Calculated properties

| Crystal | Space group | System | Method | Remark | Result |
|---|---|---|---|---|---|
| Mg3Ga | P-6m2 | neutral H interstitial, 48-atom cell | GGA-PBEsol | doubtful | density of states within about 0.4 eV of the Fermi level 0.411 states/eV per atom |
| B2 CuPd | Pm3̄m, #221 | Ru replacing Cu, 1 in 16 | r²SCAN | - | density of states within about 0.4 eV of the Fermi level 0.643 states/eV per atom; spin polarisation near the Fermi level -8.51 %; net spin moment of the cell 4.194 μB; largest spin moment on one atom 2.402 μB |
| AlCuPt₂ | P4/mmm, #123 | - | HSE12s | - | density of states within about 0.4 eV of the Fermi level 0.185 states/eV per atom |
| ZnCu₆Ni | P4/mmm, #123 | - | r²SCAN | - | density of states within about 0.4 eV of the Fermi level 0.342 states/eV per atom |
| In₅Rh₂ | C2/m, #12 | neutral In monovacancy (12-fold site), 28-atom cell | GGA-PBEsol | - | density of states within about 0.4 eV of the Fermi level 0.321 states/eV per atom |
| RhPd7 | Fm-3m | - | r²SCAN | - | density of states within about 0.4 eV of the Fermi level 1.608 states/eV per atom |
| Pd3PtP2Te6 | P-3m1 | - | GGA-PBEsol | - | density of states within about 0.4 eV of the Fermi level 0.385 states/eV per atom; energy of mixing from Pd2PTe3 and Pt2PTe3 in the P-3m1 structure 7.214 meV/atom |
| ZnLa₂Ge | Fm3̄m, #225 | neutral antisite Zn on the La sublattice, 32-atom cell | HSE06 | doubtful: the average over energy may be far from the value at the Fermi level itself, and can even change the other way | density of states within about 0.4 eV of the Fermi level 0.505 states/eV per atom |
| Al₂U₃Si₃ | I4cm, #108 | - | AM05 | - | density of states within about 0.4 eV of the Fermi level 1.786 states/eV per atom |
| Sc₄CS₃ | Cmmm, #65 | - | TM | - | density of states within about 0.4 eV of the Fermi level 0.324 states/eV per atom |
| W₃V₂C₂N₃ | P3m1, #156 | O replacing N (next to 6 W), 1 in 12 | HSE12s | - | density of states within about 0.4 eV of the Fermi level 0.233 states/eV per atom |
| SnGa₂Y₅ | Fmmm, #69 | neutral Y monovacancy (3-fold site), 32-atom cell | LDA | - | density of states within about 0.4 eV of the Fermi level 0.988 states/eV per atom |
| Ti₄C₃O | R3̄m, #166 | - | r²SCAN | - | density of states within about 0.4 eV of the Fermi level 0.396 states/eV per atom |
| Ga₂AgPtSr | Cmme, #67 | Au replacing Ag, 1 in 6 | LDA | - | density of states within about 0.4 eV of the Fermi level 0.515 states/eV per atom |
| Bi₅Hf₄Sb₃ | Fmm2, #42 | - | GGA-PBEsol | doubtful | density of states within about 0.4 eV of the Fermi level 0.361 states/eV per atom |
| Zr₅Sb₃P | P6₃/mcm, #193 | - | GGA-PBEsol | - | density of states within about 0.4 eV of the Fermi level 0.558 states/eV per atom |